With r2SCAN+rVV10, we obtain for silicon substituting for bismuth (Si_Bi) in rhombohedral bismuth selenide a Bader charge of the Si atom in charge state +1 of 2.08 e.